- elementary step RuCl₂(CO)₃* + * → RuCl₂(CO)₂* + CO* on Ru(0001): rev-vdW-DF2 (remark: this method missed its lab check; it probably has a faster way to split; further bonds break past the saddle) forward activation barrier from the adsorbed reactant 0.20 eV, apparent activation barrier, referenced to the gas-phase reactant -4.63 eV
- dissociation of adsorbed HCOOH into adsorbed COOH and H on Cl-precovered Mo(110) (8.9 Cl atoms per nm²), A = 1.12 nm²: RPBE//rev-vdW-DF2 (remark: the layer rearranges into a higher form than its reference, and a lower one may exist) forward activation barrier from the adsorbed reactant 2.22 eV, reverse barrier height, Eb,rev, from products at infinite separation on the surface 0.88 eV, apparent activation barrier, referenced to the gas-phase reactant 2.31 eV